{"formula": "As4Te3SeCl4", "sg": "P1", "xc": "r2SCAN+D3(BJ)", "remark": "doubtful: the cell and its end members may not have kept one structure", "mixing energy relative to AsSeCl and AsTeCl in the C2/m structure [meV atom⁻¹]": 4.476}
{"formula": "As2TeSeCl2", "sg": "P-1", "xc": "rVV10", "remark": "doubtful: the cell and its end members may not have kept one structure", "mixing energy relative to AsSeCl and AsTeCl in the C2/m structure [meV atom⁻¹]": 5.296}